DFT results

crystal; space group; system; functional; result
lithium copper rhodium oxide Li2CuRhO4; P2/m, no. 10; neutral Li on the Rh site (Li_Rh), calculated in a cell of 32 atoms; PBEsol; "electronic DOS in a window of about ±0.4 eV centered on the Fermi energy 0.467 states/eV per atom; spin polarisation in the vicinity of the Fermi level -18.70 %; total magnetic moment per cell 3.243 Bohr magnetons; maximum atom-resolved spin moment 0.592 Bohr magnetons"
silver zinc indium sulfide Ag2ZnIn2S5; Cm, no. 8; -; HSE06; computed electronic band gap 1.28 eV